{"formula": "Mg4Pd3In", "sg": "P4/mmm", "case": "Tl at the In position, 25% Tl", "xc": "PBEsol", "density of states within about 0.4 eV of the Fermi level [states/eV per atom]": 0.334}